Relaxed structures from a DFT study of N on O's site near the interface of SiO2 on Si3N4

They can include metastable forms and reference structures, such as a clean host or a free molecule. Learned potentials proposed many of the starting structures, and made any amorphous part.

A periodic cell (H22N163O149Si194, net moment 1 μB), relaxed in HSE06:
528
Lattice="11.3 11.3 0 -11.3 11.3 0 0.0291 0.0511 25.4063" pbc="T T T"
O 6.306 10.143 0.146
O -4.997 10.151 0.147
Si -4.434 8.63 0.246
Si 6.868 8.623 0.246
N 1.8 6.485 0.347
Si -8.083 9.732 0.313
Si 3.217 9.73 0.312
O -0.801 10.589 0.327
O 10.499 10.588 0.329
O -2.288 5.9 0.36
N -0.583 7.873 0.437
O -2.285 17.2 0.361
N 1.795 17.776 0.354
N -0.579 19.171 0.44
Si -1.673 2.25 0.689
O 4.966 5.88 0.743
Si -1.669 13.556 0.701
N -7.106 8.37 0.816
N 4.196 8.368 0.817
O 5 17.224 0.793
O -0.219 2.94 0.928
N 1.678 9.273 0.881
N 1.679 20.57 0.883
O -0.219 14.253 0.952
Si 1.148 2.016 1.051
N -7.521 11.146 1.097
N 3.782 11.144 1.093
Si 1.153 13.332 1.065
Si -5.168 16.087 1.084
Si 6.131 16.1 1.084
N -2.999 3.098 1.296
Si 3.501 3.833 1.321
Si -5.79 10.915 1.293
Si 5.512 10.911 1.289
N -3.001 14.397 1.304
Si 3.482 15.138 1.332
Si -1.288 6.617 1.409
Si -1.288 17.918 1.412
N -5.03 12.339 1.639
N 6.271 12.338 1.626
O -8.747 13.852 1.639
O 2.556 13.85 1.682
N 5.092 14.816 1.727
N 6.618 7.949 1.824
N -4.672 7.967 1.83
N -2.033 12.173 1.831
N 9.264 12.173 1.828
N -6.198 14.826 1.779
Si -0.675 11.131 1.885
Si 10.622 11.131 1.887
N -0.092 5.511 2.002
Si 1.53 6.133 1.964
N -0.094 16.814 2.011
Si 1.526 17.439 1.975
Si -3.521 12.898 2.088
Si 7.777 12.9 2.082
N 0.68 0.886 2.217
N 0.68 12.187 2.217
N 2.718 4.96 2.336
N 2.718 16.269 2.343
N -4.185 5.285 2.429
Si -6.266 8.419 2.377
Si 5.032 8.418 2.378
N -4.186 16.586 2.427
Si 1.307 9.195 2.577
Si 1.305 20.497 2.579
Si -5.773 13.457 2.748
Si 5.521 13.459 2.726
Si -3.262 3.897 2.805
N -6.095 10.057 2.807
N 5.209 10.056 2.804
Si -3.264 15.196 2.813
N -2.149 7.109 2.896
H -1.025 9.058 2.943
N -0.314 9.775 2.855
Si -7.543 11.021 2.891
Si 3.759 11.021 2.888
N -2.151 18.413 2.897
H -1.027 20.358 2.944
N -0.316 21.075 2.856
Si -3.903 6.925 2.952
Si -3.905 18.222 2.954
N 1.477 7.544 3.077
N 1.475 18.848 3.083
N -4.212 13.843 3.429
N 7.077 13.85 3.415
Si -0.317 4.619 3.455
H 3.614 6.897 3.472
N -8.917 10.185 3.516
N 2.386 10.184 3.514
Si -0.319 15.921 3.463
H 3.623 18.188 3.47
N -6.995 12.566 3.641
N 4.309 12.568 3.634
N 0.878 3.423 3.735
N -1.807 3.849 3.74
N -6.896 7.486 3.688
N 4.402 7.486 3.688
N 0.876 14.725 3.743
N -1.807 15.152 3.746
Si 0.708 1.694 3.828
Si 2.382 4.239 3.845
Si 0.709 12.994 3.829
Si 2.38 15.539 3.85
H -1.569 1.88 4.104
H -1.568 13.182 4.106
N -0.836 1.28 4.446
N -0.835 12.582 4.447
Si -1.645 6.716 4.531
Si -1.647 18.019 4.532
N -0.139 5.996 4.641
N -4.477 7.378 4.578
N 6.82 7.38 4.576
N -0.141 17.3 4.647
N 2.414 5.664 4.729
Si 1.344 6.916 4.721
N 2.411 16.965 4.734
Si 1.343 18.218 4.727
N -9.344 12.439 4.904
N 1.96 12.44 4.901
N 3.426 3.522 4.996
N 3.43 14.823 4.995
N -2.864 5.554 5.109
Si -9.41 10.715 5.101
Si 1.892 10.716 5.099
Si -7.781 13.159 5.11
Si 3.524 13.16 5.105
N -2.868 16.857 5.108
Si -6.058 7.203 5.157
Si 5.239 7.202 5.157
H -3.873 13.758 5.204
H 7.419 13.761 5.201
Si -2.27 4.022 5.457
Si -2.271 15.326 5.463
N 0.325 10.411 5.672
N 0.323 21.709 5.673
N -2.037 7.777 5.842
Si -1.018 11.607 5.778
Si 10.281 11.606 5.778
N -2.04 19.079 5.843
Si -3.516 6.848 5.918
Si -3.519 18.15 5.918
Si 3.306 4.985 5.959
N 4.866 5.66 6.016
N -3.233 14.013 5.966
N 8.064 14.011 5.96
Si 3.308 16.286 5.96
N 4.868 16.962 6.017
N 1.858 7.692 6.21
N -8.232 10.139 6.241
N 3.068 10.139 6.24
N 1.858 18.994 6.214
N -2.381 10.679 6.271
N 8.918 10.679 6.272
H -0.455 5.004 6.368
H -5.751 10.665 6.425
H 5.549 10.664 6.425
H -0.467 16.322 6.38
N -6.238 8.271 6.551
N 5.06 8.27 6.55
N -1.129 4.305 6.655
N -7.126 12.829 6.685
N 4.176 12.829 6.682
N -1.136 15.618 6.665
Si -7.946 8.519 6.797
Si 3.352 8.519 6.795
Si -2.008 9.082 6.889
Si -2.01 20.383 6.891
Si -7.023 11.127 6.971
Si 4.277 11.127 6.97
N -0.572 0.847 7.316
N -0.572 12.148 7.316
N 2.282 5.165 7.37
N -4.299 6.552 7.392
Si 0.351 10.637 7.378
N 2.285 16.465 7.372
Si -5.509 16.569 7.428
Si 5.793 16.569 7.428
N -4.301 17.853 7.392
Si 0.35 21.935 7.379
Si 7.468 13.787 7.549
Si -3.831 13.788 7.553
N -5.237 14.841 7.65
N 6.063 14.84 7.647
Si 1.832 6.788 7.739
N -3.609 9.159 7.732
N 7.689 9.159 7.732
Si -3.322 10.893 7.744
Si 7.976 10.893 7.743
Si 1.834 18.088 7.742
Si -4.975 8.132 7.846
Si 6.323 8.133 7.845
N -0.544 9.281 7.947
N -4.506 12.168 7.915
N 6.793 12.168 7.913
N -0.546 20.579 7.949
N -9.672 11.504 8.139
N 1.629 11.507 8.138
Si -6.623 13.844 8.086
Si 4.677 13.843 8.084
Si -1.046 3.792 8.244
Si -1.048 15.095 8.25
N 0.587 3.154 8.27
N 3.166 7.688 8.323
N 0.585 14.456 8.27
N 3.169 18.988 8.325
Si 0.531 1.491 8.409
Si 0.53 12.792 8.408
N -2.372 2.712 8.504
N -2.372 14.013 8.508
Si 1.958 4.061 8.629
Si 1.958 15.361 8.629
N -7.088 10.841 8.698
N 4.211 10.842 8.697
N 4.905 5.54 8.846
N 4.907 16.839 8.847
N 0.585 6.948 8.937
N -8.033 14.385 8.879
N 3.266 14.384 8.878
N 0.586 18.247 8.939
N -2.424 11.159 9.182
N 8.874 11.159 9.181
Si -5.639 11.668 9.232
Si 5.661 11.668 9.231
Si 0.24 8.601 9.295
Si 0.239 19.9 9.296
Si 4.3 7.013 9.436
Si -8.71 10.967 9.429
Si 2.59 10.968 9.428
Si 4.302 18.313 9.437
N -5.679 8.143 9.458
N 5.618 8.144 9.457
N -1.077 4.857 9.588
Si -1.891 12.754 9.578
Si 9.408 12.754 9.576
N -1.077 16.157 9.594
H -6.024 16.282 9.604
H 5.28 16.281 9.605
N -6.207 13.155 9.705
N 5.093 13.156 9.704
N 1.69 9.546 9.859
N 1.69 20.845 9.86
N -0.213 1.261 9.966
N -0.212 12.563 9.966
H -1.922 4.826 10.137
H -1.92 16.123 10.148
N 1.71 4.83 10.16
Si 0.249 5.739 10.199
N 1.712 16.129 10.161
Si 0.25 17.039 10.203
N -4.833 10.646 10.291
N 6.466 10.647 10.291
Si -7.737 13.594 10.412
Si 3.563 13.594 10.411
Si -3.248 11.177 10.672
Si 8.051 11.177 10.671
N -8.894 12.291 10.662
N 2.407 12.292 10.663
Si -5.427 9.136 10.837
Si 5.872 9.136 10.836
N -0.394 8.678 10.886
N -0.393 19.977 10.888
N 3.866 6.49 11.028
H -2.498 7.037 11.036
N -2.858 12.873 10.973
N 8.441 12.873 10.972
N 3.868 17.79 11.029
H -2.497 18.333 11.04
Si 2.929 5.02 11.345
Si 2.931 16.32 11.346
Si 0.651 0.854 11.366
Si 0.652 12.155 11.366
Si 1.175 9.208 11.457
Si 1.175 20.507 11.458
N -7.631 14.773 11.706
N 3.67 14.773 11.706
N -0.128 6.251 11.836
Si -1.324 7.535 11.764
N -0.126 17.551 11.839
Si -1.324 18.834 11.767
O -4.245 8.743 11.914
O 7.054 8.742 11.913
N -6.822 9.167 11.906
N 4.477 9.167 11.906
N -2.591 10.756 12.225
N 8.709 10.755 12.224
Si -7.531 7.634 12.311
Si 3.768 7.634 12.31
N -10.349 10.672 12.267
N 0.951 10.673 12.267
N 2.042 8.014 12.392
N 2.043 19.314 12.393
Si -2.215 12.468 12.484
Si 9.085 12.467 12.483
N -0.511 1.588 12.588
N -0.51 12.889 12.589
O 2.237 5.418 12.773
O 2.239 16.718 12.774
Si 1.157 6.616 12.928
O -5.697 16.036 12.934
O 5.604 16.037 12.934
Si 1.159 17.916 12.93
Si -3.856 9.936 12.993
Si 7.444 9.935 12.992
N -5.206 11.059 13.024
N 6.094 11.059 13.023
Si -6.774 14.832 13.25
Si 4.527 14.832 13.25
N -1.687 8.163 13.315
Si -6.68 10.237 13.305
Si 4.62 10.237 13.305
N -1.688 19.463 13.316
H -1.119 8.978 13.516
O -8.028 11.116 13.506
O 3.272 11.117 13.505
H -1.12 20.278 13.517
O -5.89 13.538 13.584
O 5.411 13.538 13.584
N -6.639 7.052 13.747
N 4.66 7.052 13.747
O -3.258 12.939 13.661
O 8.042 12.938 13.66
Si -9.589 10.744 13.786
Si 1.712 10.744 13.786
Si -5.288 5.961 13.91
O -3.842 6.752 13.887
Si -4.788 12.443 13.945
Si 6.513 12.443 13.944
Si -5.289 17.261 13.911
O -3.843 18.051 13.888
Si 0.117 1.879 14.128
Si 0.118 13.18 14.128
O 1.175 3.089 14.2
O 1.176 14.389 14.201
O 0.844 6.886 14.506
Si -2.886 7.941 14.514
O 0.845 18.187 14.508
Si -2.887 19.24 14.515
O 3.594 3.729 14.607
N -3.726 9.442 14.641
N 7.573 9.441 14.641
O -10.359 11.871 14.61
O 0.942 11.871 14.611
O 3.596 15.028 14.607
O 1.523 9.428 14.67
O 1.521 20.728 14.671
N -6.444 9.545 14.889
N 4.855 9.546 14.888
O -1.05 2.14 15.191
Si -6.775 7.919 15.236
Si 4.524 7.919 15.236
O -1.049 13.441 15.191
O -5.098 5.163 15.318
O -5.101 16.463 15.319
Si 2.24 3.293 15.417
Si 1.538 8.025 15.45
Si 2.242 14.593 15.418
O -4.901 11.831 15.458
O 6.399 11.83 15.457
Si 1.539 19.325 15.452
Si -5.009 10.193 15.621
Si 6.29 10.192 15.62
O 3.056 7.631 15.822
O 3.057 18.932 15.823
O -2.188 7.763 15.957
O -2.186 19.062 15.957
O -8.882 13.181 16.247
O 2.419 13.181 16.249
O -5.662 7.399 16.323
O 5.638 7.401 16.322
O 1.533 4.373 16.452
O 1.536 15.674 16.452
Si -4.964 5.97 16.707
Si -4.964 17.272 16.708
Si -1.056 1.984 16.791
O -0.795 5.801 16.827
Si -1.056 13.286 16.792
O -0.791 17.102 16.832
O 0.829 8.245 16.875
O 0.831 19.545 16.878
Si -1.999 6.795 17.233
O -5.14 9.969 17.233
O 6.158 9.968 17.232
O 8.756 12.848 17.166
O -2.545 12.852 17.165
Si -1.997 18.094 17.233
O 0.09 0.965 17.271
O -3.474 6.102 17.331
O 0.09 12.267 17.272
O -3.472 17.402 17.329
Si 0.211 4.669 17.39
Si -9.605 12.199 17.373
Si 1.695 12.2 17.375
Si 0.215 15.969 17.392
O -0.718 3.369 17.509
O -9.33 10.578 17.487
O 1.97 10.579 17.486
O -0.716 14.671 17.509
O -5.821 16.432 17.746
O 5.48 16.425 17.741
Si 1.22 9.254 18.095
Si 1.223 20.554 18.098
O -6.609 14.096 18.376
O 4.692 14.095 18.387
Si -3.321 13.091 18.55
Si -5.457 10.772 18.611
Si 5.841 10.769 18.611
Si 7.98 13.086 18.55
O 7.284 14.548 18.597
O -4.019 14.552 18.596
O -1.639 7.514 18.654
O -0.206 9.696 18.73
O -4.455 12.001 18.704
O 6.844 11.997 18.705
O -9.027 12.872 18.731
O 2.273 12.872 18.733
Si -5.493 15.214 18.737
Si 5.811 15.212 18.738
O -1.639 18.814 18.654
O -0.202 20.994 18.734
O -6.91 11.467 18.756
O 4.389 11.465 18.759
O 0.584 5.088 18.89
O 0.594 16.382 18.892
Si -7.463 12.945 19.13
Si 3.836 12.942 19.136
O 2.093 8.4 19.189
O 2.1 19.704 19.192
Si -1.319 8.845 19.544
Si -1.319 20.144 19.545
O -2.247 12.8 19.711
O 9.053 12.79 19.711
O -2.736 9.574 19.777
O 8.564 9.574 19.775
O -5.26 9.839 19.926
O 6.039 9.833 19.924
O 3.837 6.574 20.213
O -5.564 15.927 20.177
O 5.749 15.934 20.175
O 3.839 17.87 20.215
Si 0.732 4.968 20.489
Si 2.5 7.473 20.476
Si 0.741 16.267 20.493
Si 2.505 18.773 20.477
O 1.831 3.807 20.719
O -7.374 13.414 20.671
O 3.925 13.405 20.679
O 1.846 15.11 20.725
O 1.312 6.435 20.915
Si -3.929 9.842 20.855
Si 7.37 9.836 20.853
O 1.314 17.738 20.911
Si 4.832 5.613 21.081
O -0.692 8.748 21.05
Si 4.842 16.916 21.081
O -0.697 20.046 21.053
Si -2.331 12.289 21.242
Si 8.965 12.284 21.244
O -0.649 4.545 21.284
O -0.642 15.842 21.281
Si 3.124 3.24 21.504
O -3.634 11.325 21.492
O 7.663 11.319 21.493
Si 3.137 14.542 21.511
O -1.063 11.36 21.608
O 10.232 11.358 21.618
O 2.86 8.459 21.719
O 2.867 19.756 21.723
O 3.973 4.546 21.951
O -5.508 6.535 21.983
O 5.789 6.525 21.985
O -4.037 8.712 22.01
O 7.263 8.702 22.005
O -2.333 13.705 22.033
O 8.954 13.704 22.028
O 3.999 15.84 21.957
Si -0.465 9.958 22.138
Si -0.468 21.253 22.142
O 1.111 10.268 22.373
O 1.109 21.559 22.375
Si -1.268 3.55 22.45
Si -1.255 14.851 22.453
O -8.664 13.743 22.795
O 2.663 13.766 22.82
Si -4.492 7.406 22.878
Si 6.809 7.397 22.874
O -0.028 2.681 22.991
Si -9.119 9.205 22.97
Si 2.178 9.208 22.968
O -0.012 13.988 22.994
O -3.214 6.49 23.281
O -3.213 17.783 23.281
O -1.178 9.465 23.498
O -1.176 20.756 23.503
Si 1.393 2.906 23.681
O -1.981 4.329 23.68
Si 1.407 14.246 23.682
O -1.97 15.63 23.683
O 1.445 4.573 23.844
O 1.257 8.158 23.797
O 1.452 15.923 23.754
O 1.271 19.447 23.8
O 3.651 6.618 23.988
O 3.673 17.847 24.016
O -8.087 9.828 24.067
O 3.213 9.826 24.066
Si -2.97 5.365 24.435
N -5.191 7.79 24.395
N 6.114 7.785 24.394
Si -2.964 16.66 24.436
Si 2.562 5.525 24.576
Si 2.538 16.807 24.589
H -1.761 13.13 24.733
H 9.521 13.121 24.724
O 1.487 1.844 24.899
O 1.497 13.195 24.912
O -4.377 4.766 25.022
O -4.368 16.059 25.027
N 3.524 4.218 25.074
Si -6.595 7.168 25.139
Si 4.699 7.178 25.124
Si -1.344 9.271 25.089
Si -1.342 20.568 25.094
O 3.351 15.541 25.191
Si 1.072 7.998 25.389
O -2.862 8.889 25.357
O 8.442 8.883 25.369
Si 1.075 19.294 25.392
